DFT results

scalar-relativistic r²SCAN gives an isolated neutral C–Os atom pair (lowest electronic state found, positive if the Os end is positive) a dipole moment (0.2 Å apart) of -2.28 D, a dipole moment (0.25 Å apart) of -2.90 D, a dipole moment (0.3 Å apart) of -3.66 D, a dipole moment (0.35 Å apart) of -3.77 D, a dipole moment (0.4 Å apart) of -3.29 D and a dipole moment (0.45 Å apart) of -2.99 D.

scalar-relativistic r²SCAN gives an isolated neutral Na–I atom pair (lowest electronic state found, positive if the I end is positive) a dipole moment (1.1 Å apart) of -1.62 D, a dipole moment (1.2 Å apart) of -2.12 D, a dipole moment (1.3 Å apart) of -2.70 D, a dipole moment (1.4 Å apart) of -3.40 D, a dipole moment (1.5 Å apart) of -4.16 D and a dipole moment (1.6 Å apart) of -4.88 D.

PBE0-D3(BJ) gives gaseous CH3CH2OH a dipole moment of 1.55 D, a HOMO energy of -7.84 eV, a theoretical HOMO-LUMO gap of 7.65 eV, a zero-point energy of 210.4 kJ/mol and a standard entropy at 298 K of 270 J/(mol K).

PBE0-D3(BJ) predicts that gaseous Ti(OMe)4(NCMe) (NCMe: acetonitrile) has a dipole moment of 1.92 D, a HOMO energy of -7.62 eV, a theoretical HOMO-LUMO gap of 6.85 eV, a zero-point energy of 559.4 kJ/mol, a standard entropy at 298 K of 633 J/(mol K) and a harmonic wavenumber of the strongest infrared band of 1190 cm-1.

ωB97X-D3(BJ) predicts that gaseous Ni(SiH3)Cp has a dipole moment of 3.24 D.

PBE0-D3(BJ) gives gaseous AuMe(PF3) a dipole moment of 1.45 D, a HOMO energy of -7.40 eV, a theoretical HOMO-LUMO gap of 6.04 eV, a zero-point energy of 121.2 kJ/mol, a standard entropy at 298 K of 380 J/(mol K) and a harmonic wavenumber of the strongest infrared band of 915 cm-1.

PBE0-D3(BJ) gives gaseous BiBr (remark: spin-orbit coupling is treated only roughly) a dipole moment of 2.63 D, a HOMO energy of -6.16 eV, a theoretical HOMO-LUMO gap of 3.22 eV, a zero-point energy of 1.4 kJ/mol, a standard entropy at 298 K of 266 J/(mol K) and a harmonic wavenumber of the strongest infrared band of 227 cm-1.

PBE0-D3(BJ) predicts that gaseous N(CH3)3 has a dipole moment of 0.52 D, a HOMO energy of -6.18 eV, a theoretical HOMO-LUMO gap of 6.02 eV, a zero-point energy of 316.0 kJ/mol and a standard entropy at 298 K of 287 J/(mol K).

PBE0-D3(BJ) gives gaseous WEt5 a dipole moment of 1.43 D, a HOMO energy of -4.95 eV, a theoretical HOMO-LUMO gap of 3.78 eV, a zero-point energy of 847.6 kJ/mol, a standard entropy at 298 K of 580 J/(mol K) and a harmonic wavenumber of the strongest infrared band of 3031 cm-1.

scalar-relativistic r²SCAN gives an isolated neutral Cr–Bi atom pair (lowest electronic state found, positive if the Bi end is positive) a dipole moment (2.2 Å apart) of -3.10 D and a dipole moment (2.4 Å apart) of -3.18 D.

PBE0-D3(BJ) predicts that gaseous Al(NMe2)2 has a dipole moment of 0.51 D, a HOMO energy of -5.34 eV, a theoretical HOMO-LUMO gap of 3.35 eV, a zero-point energy of 430.8 kJ/mol, a standard entropy at 298 K of 413 J/(mol K) and a harmonic wavenumber of the strongest infrared band of 2974 cm-1.

rev-vdW-DF2 gives gaseous Mg2(iPr-amd)4 (from the crystal with space group C2/c, 2 formula units per primitive cell) a dipole moment of 0.15 D, a mean Mg-N bond length of 2.108 Å and a mean bridged Mg-Mg distance of 3.091 Å.

ωB97M-V without VV10//ωB97X-D3(BJ) predicts that gaseous Ge(SH)3 (name: tris(sulfanyl)germanium) has a dipole moment of 1.68 D.

scalar-relativistic r²SCAN predicts that an isolated neutral Ba–Tl atom pair (lowest electronic state found, positive if the Tl end is positive) has a dipole moment (0.9 Å apart) of 0.89 D, a dipole moment (1 Å apart) of -1.45 D, a dipole moment (1.1 Å apart) of -3.32 D, a dipole moment (1.2 Å apart) of -4.72 D, a dipole moment (1.3 Å apart) of -5.81 D and a dipole moment (1.4 Å apart) of -6.60 D.

scalar-relativistic r²SCAN gives an isolated pair of neutral He and Nb atoms (lowest electronic state found, positive if the Nb end is positive) a dipole moment (0.07 Å apart) of 0.35 D, a dipole moment (0.1 Å apart) of 0.24 D, a dipole moment (0.125 Å apart) of 0.25 D, a dipole moment (0.15 Å apart) of 0.28 D, a dipole moment (0.2 Å apart) of 0.36 D and a dipole moment (0.25 Å apart) of 0.42 D.

PBE0-D3(BJ) predicts that gaseous ZrEt4 has a dipole moment of 0.13 D, a HOMO energy of -6.70 eV, a theoretical HOMO-LUMO gap of 5.97 eV, a zero-point energy of 660.4 kJ/mol, a standard entropy at 298 K of 563 J/(mol K) and a harmonic wavenumber of the strongest infrared band of 3072 cm-1.

ωB97X-D3(BJ) predicts that gaseous Hf(MeCp)2(CH3)(NH2) has a dipole moment of 2.10 D.

ωB97M-V without VV10//ωB97X-D3(BJ) gives gaseous Sn(O)Me2 (name: dimethyloxotin) a dipole moment of 5.65 D.

ωB97M-V without VV10//ωB97X-D3(BJ) gives gaseous ScMe2 (name: dimethylscandium) a dipole moment of 2.38 D.

PBE0-D3(BJ) gives gaseous Zr(NiPr2)(OMe)3 a dipole moment of 0.33 D, a HOMO energy of -5.88 eV, a theoretical HOMO-LUMO gap of 5.61 eV, a zero-point energy of 833.9 kJ/mol, a standard entropy at 298 K of 673 J/(mol K) and a harmonic wavenumber of the strongest infrared band of 1211 cm-1.

ωB97M-V without VV10//ωB97X-D3(BJ) predicts that gaseous As2H4 (name: diarsane) has a dipole moment of 0.00 D.

scalar-relativistic r²SCAN gives an isolated neutral Rb–Xe atom pair (lowest electronic state found, positive if the Xe end is positive) a dipole moment (3.5 Å apart) of 2.15 D, a dipole moment (3.75 Å apart) of 1.87 D and a dipole moment (4 Å apart) of 1.54 D.

scalar-relativistic r²SCAN predicts that an isolated neutral Mn–Xe atom pair (lowest electronic state found, positive if the Xe end is positive) has a dipole moment (0.3 Å apart) of 0.62 D, a dipole moment (0.35 Å apart) of 0.51 D, a dipole moment (0.4 Å apart) of 1.15 D, a dipole moment (0.45 Å apart) of -2.15 D, a dipole moment (0.5 Å apart) of -2.35 D and a dipole moment (0.6 Å apart) of -3.07 D.

scalar-relativistic r²SCAN gives an isolated neutral V–Sb atom pair (lowest electronic state found, positive if the Sb end is positive) a dipole moment (1.2 Å apart) of -1.70 D, a dipole moment (1.3 Å apart) of -1.54 D, a dipole moment (1.4 Å apart) of -0.39 D, a dipole moment (1.5 Å apart) of -1.19 D, a dipole moment (1.6 Å apart) of -1.83 D and a dipole moment (1.8 Å apart) of -2.64 D.